optB88-vdW predicts that Pt1 Se2 Ta1 Te2 (No. 6) (remark: doubtful: the average over energy may be far from the value at the Fermi level itself, and can even change the other way) has a density of states within about 0.2 eV of the Fermi energy of 0.554 states/eV per atom.
BEEF-vdW gives Ir2 Ru1 Si2 (No. 164) a density of states within about 0.4 eV of the Fermi energy of 0.572 states/eV per atom.